Simulation summary

Fe2Pt3Co [C2/m] | r2SCAN | lowest zone-center optical phonon frequency (negative if imaginary): 80.55 cm^-1
HfRuAl2 [F-43m] | LDA | lowest zone-center optical phonon frequency (negative if imaginary): 153.8 cm^-1